Calculated properties

Task: estimate the GGA-PBEsol result for substitutional Ti on the Cu site at the 1/2⟨110⟩ edge dislocation in Cu [Fm-3m, cubic] (b = 1/2⟨110⟩, line direction ⟨112⟩, slip plane (111), defect spacing of 8.7 Å along the line).
Answer: distance from Ti to its nearest atom (at the core) 2.5 Å, Löwdin charge of Ti (at the core) -0.07 e, distance of its best site from the core's centre 4.3 Å and excess Voronoi volume of its best site in the clean core 5.9 %

Task: estimate the r²SCAN result for titanium replacing silicon at the Shockley partial of 90° character in Si [Fd-3m, cubic] (Burgers vector 1/6⟨112⟩, line along ⟨110⟩, glide plane (111), core structure: glide set, with the double-period reconstruction, one defect per 15.4 Å of line).
Answer: distance from Ti to its nearest atom (at the core, charge 0) 2.41 Å, Löwdin charge of Ti (at the core, charge 0) 0.73 e, distance of its best site from the core's centre (charge 0) 1.5 Å and excess Voronoi volume of its best site in the clean core (charge 0) 0.8 %

Task: estimate the r²SCAN result for Ti on Si's site at the C core of the basal 30° Shockley partial in SiC [P63mc] (4H polytype, Burgers vector 1/3⟨1-100⟩, line along ⟨11-20⟩, glide plane (0001), core structure: glide set, with its core atoms paired along the line, one defect per 12.3 Å of line).
Answer: distance from Ti to its nearest atom (at the core, charge 0) 1.97 Å, Löwdin charge of Ti (at the core, charge 0) 1.19 e, distance of its best site from the core's centre (charge 0) 2.7 Å and excess Voronoi volume of its best site in the clean core (charge 0) 4.2 %